Calculated properties

At the r²SCAN+rVV10 level, Sb4 Te3 [R-3m] shows a specific surface energy of the easiest face in its most favourable termination of 0.15 J/m² and a Φ (lowest-energy face, lowest-energy termination) of 4.47 eV.
At the DFT (r2SCAN) level, K4 Se4 Sn1 [Pnma] shows a total magnetic moment per atom of 0.00 μB/atom.
According to r²SCAN+rVV10, PbBiO2(IO3) [Aem2] has a theoretical band gap of 0.86 eV.
According to DFT (r2SCAN), O6 Th2 Zr1 [Immm] has a bulk modulus B_0 of 213 GPa.
At the a hydrogen-like model (on r²SCAN's band mass) level, S on the N site in chalcopyrite zinc germanium dinitride (remark: a hydrogen-like estimate) shows a HSE06 donor ionization energy of 0.03 eV and a distance of the deepest charge transition level from the closer band edge, calculated with HSE06 of 0.03 eV.
At the DFT (r2SCAN) level, Ga1 In2 N3 [P6_1] shows a volume per atom of 14.0 Å3/atom.
At the r²SCAN+rVV10 level, tetraarsenic trisulfide [P2_1/m] shows a bulk modulus B_0 of 11 GPa. Measurements on As4S3 (dimorphite, Pnma) find a bulk modulus of 17 GPa (isothermal, static compression).
According to r²SCAN+rVV10, an As1 B5 P4(211) slab [I-4] has a specific surface energy of 2.41 J/m².
At the r²SCANh level, Ag7 As8 Cu1 Hg1 O32 Sr7 [P1] shows a theoretical band gap including spin-orbit coupling of 1.60 eV, a calculated density of 5.50 g/cm^3 and an energy above the convex hull of competing phases of 52 meV per atom.
According to r²SCAN+rVV10, OsIr2 [Cmcm] has a formation energy per atom of 0.02 eV/atom.
According to DFT (r2SCAN), O7 Te1 V2 [P2_12_12_1] has a bulk modulus B_0 of 21 GPa.
At the r²SCAN+rVV10 level, CsGa3Te4 [Cmmm] shows a calculated density of 5.17 g/cm^3, an energy above the convex hull of competing phases of 59 meV per atom and a crystal binding energy relative to isolated atoms of 3.08 eV/atom.